Simulation summary

bare W(110), reaction MoF6 → MoF5* + F* at a full inhibitor layer of butanal (bound by butanal → C4H7O* + ½ H2; 4.0 per nm²), less one molecule per cell,, 1.48 nm² cell; r2SCAN+rVV10; transition-state Mo–F distance (reacting atoms): 2.48 angstrom; transition-state Mo–W distance (reacting atoms): 3.77 angstrom; transition-state F–W distance (reacting atoms): 3.09 angstrom
clean Mo(110), reaction MoF6 → MoF5* + F* at a full inhibitor layer of butanal (bound by butanal → C4H7O* + ½ H2; 5.9 per nm²), less one molecule per cell,, in-plane cell area 1.54 nm²; r2SCAN+rVV10 (remark: other bonds change too; the inhibitors move aside, over an unknown barrier); transition-state Mo-F distance of the reacting pairs, shorter of the two: 2.11 angstrom; longer reacting Mo–F bond distance at the saddle point: 2.75 angstrom; saddle-point distance dTS between the reacting Mo atoms: 3.27 angstrom